Within MS2, Cs2KVCl6 [Fm-3m] (remark: doubtful: the average over energy may be far from the value at the Fermi level itself, and can even change the other way) is found to have a DOS within ~0.2 eV of EF of 0.797 states/eV per atom.